Computed values

crystal  case  theory  remark  isotropic ⁶⁹Ga hyperfine coupling a [MHz]  axial ⁶⁹Ga hyperfine coupling b (A∥ = a + 2b) [MHz]
monoclinic Ga2O3  titanium substitutional on gallium next to an aluminum substitutional on gallium (TiGa–AlGa), charge 0, spin 1/2, on the Ga site with 6 O at a mean 2.00 Å and the Ga site with 6 O at a mean 2.00 Å, about C1 symmetry, nucleus: Ga with 4 O at 1.83 to 1.87 Å, 3.29 Å from the atom with the most spin  DD-PBE0 on HSE06 geometries  rough, as it's sensitive to the k-mesh; the isotropic part lacks core polarization  43.4  1.44
wurtzite GaN  interstitial fluorine atom next to a beryllium substitutional on gallium (F_{i}–Be_{Ga}), charge -1, spin 1/2, about Cs symmetry, nucleus: Ga with 4 N at 1.87 to 1.96 Å, 1.87 Å from the atom with the most spin  DD-PBE0 on HSE06 geometries  the isotropic part lacks core polarization  -96.4  1.40
cubic GaAs  vacant arsenic site next to a boron substitutional on gallium (VAs–BGa), charge 0, spin 1/2, about Cs symmetry, nucleus: Ga with 3 As at 2.50 to 2.62 Å and 1 Ga at 2.86 Å, 4.15 Å from the atom with the most spin, mean of 2 alike  PBEsol on HSE06 geometries  this charge is never the stable one; rough, as it's sensitive to the k-mesh; the isotropic part lacks core polarization  52.2  1.19
zinc-blende GaP  interstitial hydrogen atom next to a vacant phosphorus site (H_{i}–Va_{P}), charge +1, spin 1/2, about Cs symmetry, nucleus: Ga with 3 P at 2.31 to 2.32 Å, 4.03 Å from the atom with the most spin, mean of 2 alike  PBEsol on HSE06 geometries  this charge is never the stable one; the isotropic part lacks core polarization  66.9  18.5